Simulation summary

Q: What does r2SCAN meta-GGA give for CaGeWO6 (P-31c) (at 300 K)?
A: The median group velocity of heat-carrying phonons along the direction of lowest thermal conductivity is 2.3 km s⁻¹ and the κ-weighted median phonon lifetime for transport along the least conductive direction is 12 ps.

Task: estimate the r2SCAN meta-GGA result for sodium lutetium sulfide (R-3m) (absolute temperature 300 K).
Answer: median group velocity of heat-carrying phonons along the direction of lowest thermal conductivity 1.8 km s⁻¹ and κ-weighted median phonon lifetime for transport along the least conductive direction 37 ps

Q: What does r²SCAN+rVV10 give for BaP15 (P-1) (absolute temperature 300 K)?
A: The median group velocity vg of the heat carriers in the direction of maximum thermal conductivity is 2.5 km s⁻¹ and the median relaxation time τ of the heat carriers in the direction of maximum thermal conductivity is 8.4 ps.

Task: estimate the r2SCAN meta-GGA result for KMnP (P4/nmm) (at 600 K).
Answer: median group velocity of heat-carrying phonons along the direction of lowest thermal conductivity 1.2 km s⁻¹ and κ-weighted median phonon lifetime for transport along the least conductive direction 9.7 ps

Task: estimate the r2SCAN meta-GGA result for Cs2Al2O(PO4)2 (P-1) (absolute temperature 300 K).
Answer: median group velocity of heat-carrying phonons along the direction of lowest thermal conductivity 1.5 km s⁻¹ and κ-weighted median phonon lifetime for transport along the least conductive direction 5.3 ps

Q: What does r²SCAN+rVV10 give for Mg2P2Se6 (R-3) (absolute temperature 300 K)?
A: The median group velocity vg of the heat carriers in the direction of maximum thermal conductivity is 2.1 km s⁻¹ and the median relaxation time τ of the heat carriers in the direction of maximum thermal conductivity is 17 ps.

Q: What does r²SCAN+rVV10 give for PdGeSe3 (C2/m) (absolute temperature 600 K)?
A: The median group velocity of heat-carrying phonons along the direction of lowest thermal conductivity is 0.82 km s⁻¹ and the κ-weighted median phonon lifetime for transport along the least conductive direction is 13 ps.

Task: estimate the r2SCAN meta-GGA result for BaMgTe2O7 (Ama2) (absolute temperature 300 K).
Answer: median group velocity vg of the heat carriers in the direction of maximum thermal conductivity 2.3 km s⁻¹ and median relaxation time τ of the heat carriers in the direction of maximum thermal conductivity 7.0 ps

Q: What does r2SCAN meta-GGA give for BaRhRuO6 (P312) (absolute temperature 300 K)?
A: The median group velocity of heat-carrying phonons along the direction of lowest thermal conductivity is 1.6 km s⁻¹ and the κ-weighted median phonon lifetime for transport along the least conductive direction is 11 ps.

Q: What does r²SCAN+rVV10 give for CuGeS3 (P2_1/m) (absolute temperature 600 K)?
A: The median group velocity of heat-carrying phonons along the direction of lowest thermal conductivity is 1.4 km s⁻¹ and the κ-weighted median phonon lifetime for transport along the least conductive direction is 13 ps.

Q: What does r²SCAN+rVV10 give for 3R-molybdenum sulfide selenide (absolute temperature 600 K)?
A: The median group velocity of heat-carrying phonons along the direction of lowest thermal conductivity is 1.5 km s⁻¹ and the κ-weighted median phonon lifetime for transport along the least conductive direction is 51 ps.

Q: What does r2SCAN meta-GGA give for Ta2Pt3S8 (Pbam) (absolute temperature 600 K)?
A: The median group velocity vg of the heat carriers in the direction of maximum thermal conductivity is 2.1 km s⁻¹ and the median relaxation time τ of the heat carriers in the direction of maximum thermal conductivity is 13 ps.

Q: What does r²SCAN+rVV10 give for MgPTe3 (C2/m) (absolute temperature 300 K)?
A: The median group velocity of heat-carrying phonons along the direction of lowest thermal conductivity is 1.2 km s⁻¹ and the κ-weighted median phonon lifetime for transport along the least conductive direction is 30 ps.

Q: What does r²SCAN+U give for MnWO4 (P2/c) (at 300 K)?
A: The median group velocity vg of the heat carriers in the direction of maximum thermal conductivity is 2.0 km s⁻¹ and the median relaxation time τ of the heat carriers in the direction of maximum thermal conductivity is 7.4 ps.

Task: estimate the r²SCAN+rVV10 result for YBiTe3 (R3m) (at 600 K).
Answer: median group velocity of heat-carrying phonons along the direction of lowest thermal conductivity 1.0 km s⁻¹ and κ-weighted median phonon lifetime for transport along the least conductive direction 35 ps

Q: What does r2SCAN meta-GGA give for ZnSeF (C2) (absolute temperature 300 K)?
A: The median group velocity of heat-carrying phonons along the direction of lowest thermal conductivity is 1.2 km s⁻¹ and the κ-weighted median phonon lifetime for transport along the least conductive direction is 10 ps.

Q: What does r²SCAN+rVV10 give for BiScTe3 (R3m) (absolute temperature 600 K)?
A: The median group velocity vg of the heat carriers in the direction of maximum thermal conductivity is 1.1 km s⁻¹ and the median relaxation time τ of the heat carriers in the direction of maximum thermal conductivity is 9.1 ps.

Task: estimate the r2SCAN meta-GGA result for RuO2F (Pnna) (at 600 K).
Answer: median group velocity of heat-carrying phonons along the direction of lowest thermal conductivity 1.6 km s⁻¹ and κ-weighted median phonon lifetime for transport along the least conductive direction 8.0 ps

Task: estimate the r²SCAN+rVV10 result for AlSiSe3 (P-31m) (absolute temperature 300 K).
Answer: median group velocity vg of the heat carriers in the direction of maximum thermal conductivity 2.6 km s⁻¹ and median relaxation time τ of the heat carriers in the direction of maximum thermal conductivity 16 ps

Task: estimate the r2SCAN meta-GGA result for TlCuZrS3 (Cmcm) (absolute temperature 300 K).
Answer: median group velocity of heat-carrying phonons along the direction of lowest thermal conductivity 1.4 km s⁻¹ and κ-weighted median phonon lifetime for transport along the least conductive direction 25 ps

Q: What does r²SCAN+rVV10 give for BiGeTe3 (P-31m) (absolute temperature 300 K)?
A: The median group velocity vg of the heat carriers in the direction of maximum thermal conductivity is 1.1 km s⁻¹ and the median relaxation time τ of the heat carriers in the direction of maximum thermal conductivity is 26 ps.

Q: What does r²SCAN+rVV10 give for SrGa2Te2Se2 (Cccm) (absolute temperature 600 K)?
A: The median group velocity of heat-carrying phonons along the direction of lowest thermal conductivity is 1.3 km s⁻¹ and the κ-weighted median phonon lifetime for transport along the least conductive direction is 5.2 ps.

Q: What does r²SCAN+U give for Sr3ScCrO6 (R-3c) (at 600 K)?
A: The median group velocity of heat-carrying phonons along the direction of lowest thermal conductivity is 2.5 km s⁻¹ and the κ-weighted median phonon lifetime for transport along the least conductive direction is 3.7 ps.

Task: estimate the r2SCAN meta-GGA result for Y4O4S3 (Amm2) (absolute temperature 600 K).
Answer: median group velocity of heat-carrying phonons along the direction of lowest thermal conductivity 2.4 km s⁻¹ and κ-weighted median phonon lifetime for transport along the least conductive direction 8.6 ps